## R-3 CaSnO3(10-14) on I-42d CuGaSe2(110), fit 2
r2SCAN+rVV10 results
work of separation W_sep: 1.03 J/m²
minimum atom–atom distance between film and substrate: 1.85 angstrom
dipole-induced potential shift at the interface: -0.472 eV

## face-centered cubic Au(111) grown on cubic ZnS(110), lattice match 2
r2SCAN+rVV10 results
remark: this method failed a lab check: work of separation
work of separation W_sep: 0.786 J/m²

## hexagonal MnBi(10-10) grown on cubic RbI(110)
r2SCAN+rVV10 results
remark: this method failed a lab check: work of separation
work of separation W_sep: 0.204 J/m²

## Ca2F2S in P-3m1
r2SCAN+rVV10 results
Wad on Ag(111) (r²SCAN+rVV10): 0.43 J/m²
r2SCAN+rVV10 interfacial energy with Ag(111): 1.37 J/m²
r2SCAN+rVV10 wetting ratio with Ag(111): 0.18

## Fm-3m YB12(100) on P4/mmm TlAlF4(001)
r2SCAN+rVV10 results
remark: this method failed a lab check: work of separation
work of separation W_sep: 0.414 J/m²

## 1L WSSe (Se side down) contacted by PdTe2
r2SCAN+rVV10 results
unrelaxed interfacial cleavage energy: 0.284 J/m²
out-of-plane spacing between the 2D layer and the electrode: 3.54 angstrom
work function Φ of the contact: 4.80 eV
sheet-induced vacuum level shift: 0.578 eV

## Cd/InP(001) interface
DFT (r2SCAN) results
specific interface energy γi: 0.434 J/m²

## Im-3m Ta(110) on P213 ZrOS(110)
r2SCAN+rVV10 with HSE06 band edges results
remark: this method failed a lab check: a barrier's change between two metals on one substrate
n-type Schottky barrier: 0.622 eV
p-type Schottky barrier: 2.86 eV

## film of cubic LuPd(110) on tetragonal Ca4Sb2O(001)
r2SCAN+rVV10 with HSE06 band edges results
remark: this method failed a lab check: a barrier's change between two metals on one substrate
n-type Schottky barrier: 0.0155 eV
p-type Schottky barrier: 1.35 eV

## GeLiTe2 in P-1
DFT (r2SCAN) results
magnetic moment: 0.00 μB/atom

## cubic GaP(110) grown on trigonal SiO2(10-10)
r2SCAN+rVV10 results
minimum atom–atom distance between film and substrate: 1.85 angstrom
dipole-induced potential shift at the interface: -2.24 eV

## AlSnTi6 in P-6m2
DFT (r2SCAN) results
work of adhesion Wad on Zn(0001) (r2SCAN): 2.37 J/m²
wetting ratio with the zinc (0001) surface calculated using the r²SCAN meta-GGA: 3.048

## hexagonal MnBi(10-10) grown on cubic Cs2PbCl6(110)
r2SCAN+rVV10 results
minimum atom–atom distance between film and substrate: 2.38 angstrom
dipole-induced potential shift at the interface: -1.66 eV

## cubic CoSi(100) grown on tetragonal Sr2ZnN2(001)
r2SCAN+rVV10 results
remark: this method failed a lab check: work of separation
work of separation W_sep: 1.27 J/m²

## film of B1 HoAs(100) on β-BaB2O4(11-20)
r2SCAN+rVV10 with HSE06 band edges results
remark: this method failed a lab check: a barrier's change between two metals on one substrate; 4f levels left out
n-type Schottky barrier: 2.06 eV
p-type Schottky barrier: 4.66 eV

## P63/mmc PtSn(10-10) on R-3c AlF3(11-20)
r2SCAN+rVV10 with HSE06 band edges results
remark: this method failed a lab check: a barrier's change between two metals on one substrate
n-type Schottky barrier: 1.28 eV
p-type Schottky barrier: 9.46 eV

## orthorhombic MgGeN2(120) deposited on monoclinic BiVO4(11-1)
r2SCAN+rVV10 with HSE06 band edges results
VBO (MgGeN2 relative to BiVO4): 0.419 eV
CBO (MgGeN2 relative to BiVO4): 1.45 eV

## Nowotny–Juza LiZnP(110) deposited on tetragonal CuGaSe2(110)
r2SCAN+rVV10 with HSE06 band edges results
VBO (LiZnP relative to CuGaSe2): 0.246 eV
CBO (LiZnP relative to CuGaSe2): 0.734 eV

## rhombohedral GeSb2Te4(0001) grown on monoclinic In2Ge2O7(010)
r2SCAN+rVV10 results
work of separation W_sep: 0.516 J/m²
minimum atom–atom distance between film and substrate: 2.89 angstrom
dipole-induced potential shift at the interface: -0.778 eV

## cubic ZnFe2O4(100) deposited on cubic ZnGa2O4(100)
r2SCAN+rVV10 with HSE06 band edges results
VBO (ZnFe2O4 relative to ZnGa2O4): 1.12 eV
CBO (ZnFe2O4 relative to ZnGa2O4): -0.407 eV

## tetragonal Ba4Sb2O(001) deposited on cubic AlAs(110)
r2SCAN+rVV10 with HSE06 band edges results
VBO (Ba4Sb2O relative to AlAs): 1.23 eV
CBO (Ba4Sb2O relative to AlAs): 0.203 eV

## orthorhombic BaCu2S2(100) deposited on tetragonal PbTiO3(100)
r2SCAN+rVV10 with HSE06 band edges results
VBO (BaCu2S2 relative to PbTiO3): 2.25 eV
CBO (BaCu2S2 relative to PbTiO3): 1.42 eV

## FeSc2Si2 in C2/m
DFT (r2SCAN) results
magnetic moment: 0.00 μB/atom

## film of face-centered cubic Al(111) on rhombohedral LaCuO2(11-20), lattice match 4
r2SCAN+rVV10 with HSE06 band edges results
remark: this method failed a lab check: a barrier's change between two metals on one substrate
n-type Schottky barrier: 1.17 eV
p-type Schottky barrier: 2.64 eV